First-principles data

α-PbO2-type germanium oxide, point defect Co_Ge, sublattice concentration 1/8 / GGA-PBEsol / net spin magnetisation per cell: 1 μ_B / maximum local spin moment: 0.618 μ_B
Zr₂FeIn in P4/mmm, no. 123 / r²SCAN (remark: doubtful: it relaxed to a cell whose proportions differ from the given one's by over 8%) / elastic modulus C12: 63.35 GPa / elastic modulus C13: 93.33 GPa / elastic modulus C33: 142.2 GPa / elastic modulus C44: 26.79 GPa / maximum local spin moment: 2.075 μ_B / ν_H: 0.360
Sb4Te3 in R-3m, P substituting for Te (3-fold site), 1 in 12 / r²SCAN / unit cell dimension a: 4.267 Å / doped-site bond distance d_avg, averaged over the 3 nearest neighbours: 2.647 Å / relative variation of the volume per atom: -2.427 %
MgHg₃Zn₂S₆ in Cm, no. 8, point defect Al_Zn (site 1 of 2), sublattice concentration 1/6 / GGA-PBEsol / theoretical max. energy gap near E_F: 0.687 eV / theoretical E_LUMO − E_HOMO: 0.000 eV
(110)-oriented RuPtP surface in F-43m, no. 216, 11.8 Å thick layer / HSE (remark: doubtful: it includes the strain energy of another functional's geometry) / surface energy σ: 1.8 J/m^2
AlB2-type YB2 in P6/mmm, W substituting for Y, 1 in 18 / GGA-PBEsol / density of states within about 0.4 eV of the Fermi energy: 0.311 states/eV per atom
V₃Cr₅ in Cmmm, no. 65 / GGA-PBEsol / density of states within about 0.4 eV of the Fermi energy: 0.749 states/eV per atom
Ge13C in I-4m2, neutral Ge vacancy (site 2 of 7), 28-atom cell, C-rich / MACE-MPA-0 (machine-learned potential) / ΔE_f: 1.9 eV
(10-11)-oriented Y₄SeS₂ surface in R-3m, no. 166, 6.6 Å thick layer / GGA-PBEsol / surface energy σ: 1.2 J/m^2
(100)-oriented GdCu₂Ge₂ surface in I4/mmm, no. 139, 6.0 Å thick layer / HSE / density of states within about 0.2 eV of the Fermi energy: 0.372 states/eV per atom / near-E_F spin polarization: 29.81 % / maximum local spin moment: 7.298 μ_B
aragonite CaCO3 in Pnma, (001) surface, 4.0 Å film / r²SCAN / surface energy σ: 0.7 J/m^2; vs measured: CaCO3 (R-3c): surface energy 0.23 J/m² (experimental)
(010)-oriented MnAl₂ surface in Fddd, no. 70, 3.9 Å thick layer / HSE (remark: doubtful: it includes the strain energy of another functional's geometry) / surface energy σ: 1.4 J/m^2
HfZrTaS₆ in P312, no. 149 / TM / density of states within about 0.2 eV of the Fermi energy: 0.404 states/eV per atom
MgCu₂O₄ in I4₁/amd, no. 141, neutral point defect Fᵢ, simulation box of 28 atoms / r2SCAN+D3(BJ) / net spin magnetisation per cell: 1 μ_B / maximum local spin moment: 0.509 μ_B
VMoNbS₆ in Cm, no. 8 / r2SCAN+D3(BJ) / formation energy: -1.1 eV per atom
Zr3MoRu2Si3 in Amm2 / DFT-LDA / density of states within about 0.4 eV of the Fermi energy: 0.401 states/eV per atom
CoNiGe₄ in Fmmm, no. 69, neutral point defect V_Ni, 24-site supercell, all Δμ = 0 relative to the elemental phases / r²SCAN / ΔE_f: 0.8 eV
Ag₇Al₃ in P-1, no. 2, point defect Zn_Al (next to 12 Ag), sublattice concentration 1/9 / GGA-PBEsol / density of states within about 0.4 eV of the Fermi energy: 0.271 states/eV per atom
PtPd₆Au in P4/mmm, no. 123 / r2SCAN+rVV10 / density of states within about 0.4 eV of the Fermi energy: 1.481 states/eV per atom
YScAl₂N₄ in R3m, no. 160, point defect Pb_Y, sublattice concentration 1/4 / GGA-PBEsol (remark: doubtful: the moment doesn't fit the electron count, so bands are partly filled on this k-mesh) / net spin magnetisation per cell: 0.517 μ_B / maximum local spin moment: 0.075 μ_B
Zr2Al3 in Fdd2 / r2SCAN+SOC / density of states within about 0.4 eV of the Fermi energy: 0.529 states/eV per atom
(100)-oriented Sr₂Pt₂In surface in C2/c, no. 15, 9.9 Å thick layer / HSE (remark: doubtful: it includes the strain energy of another functional's geometry) / surface energy σ: 0.8 J/m^2
Ba₂Cu₃AuP₈ in C2, no. 5 / r²SCAN / mean atomic volume: 22 Å³ per atom
BaPtZn in P-6m2, (11-20) surface, 13.2 Å film / r²SCAN / electron work function: 2.8 eV